CuInSe2 [R3m, rhombohedral] was studied in PBEsol, where its density of electronic states g(E) within roughly 0.4 eV on either side of the Fermi level equals 0.150 states/eV per atom and its energy relative to the ordered P-4m2 structure equals 46.51 meV/atom.

Sc8FeCu2 [C2/m, monoclinic] was studied in LDA, where its density of electronic states g(E) within roughly 0.4 eV on either side of the Fermi level equals 0.869 states/eV per atom.

Within HSE06, NiPb4 [P3121] is found to have a density of electronic states g(E) within roughly 0.4 eV on either side of the Fermi level of 0.431 states/eV per atom.

HfGa2-type TiAl2 (biaxially strained by -1.5% in the (001) plane) was studied in r2SCAN, where its density of electronic states g(E) within roughly 0.4 eV on either side of the Fermi level equals 0.417 states/eV per atom, its E_strain equals 6.175 meV/atom and its average in-plane stress (tensile positive) equals -4.068 GPa.

Within r2SCAN, CoNi3Au2Sn8 [Pm] (on the lattice of CoPd3Au2Sn8) is found to have a density of electronic states g(E) within roughly 0.4 eV on either side of the Fermi level of 0.420 states/eV per atom.

Within WC, CoNiSi4 [Pmmn] is found to have a density of electronic states g(E) within roughly 0.4 eV on either side of the Fermi level of 0.194 states/eV per atom.

Within HSE06, La3Ni2N6 [I4/mmm] (on the lattice of La3Ni2O6) is found to have a density of electronic states g(E) within roughly 0.4 eV on either side of the Fermi level of 0.694 states/eV per atom.

Ba2SrFe3O9 [P-3m1, trigonal] (+2.25% shear deformation between [11-20] and [1-100]) was studied in PBEsol, where its density of electronic states g(E) within roughly 0.4 eV on either side of the Fermi level equals 0.246 states/eV per atom, its electron spin polarization in an energy window around EF equals -28.06 %, its largest local magnetic moment (spin contribution) equals 2.756 μB, its E_strain equals 1.921 meV/atom and its τ_shear equals 2.389 GPa.

Ti2TaNbCo12 [P4/mmm, tetragonal] ([100] axis strained uniaxially by +1.6%) was studied in HSE06, where its density of electronic states g(E) within roughly 0.4 eV on either side of the Fermi level equals 0.279 states/eV per atom.

Within PBEsol, W4NiGaS8 [F-43m] (remark: doubtful: the average over energy may be far from the value at the Fermi level itself, and can even change the other way) is found to have a density of electronic states g(E) within roughly 0.4 eV on either side of the Fermi level of 0.440 states/eV per atom.

Within HSE06, TiNiAl6 [C2/m, monoclinic] (C2/m ordering, 50% unlike pairs) is found to have a density of electronic states g(E) within roughly 0.4 eV on either side of the Fermi level of 0.301 states/eV per atom.

InGaAl4Sb2As4 [C2/m, monoclinic] was studied in PBEsol, where its density of electronic states g(E) within roughly 0.4 eV on either side of the Fermi level equals 0.426 states/eV per atom.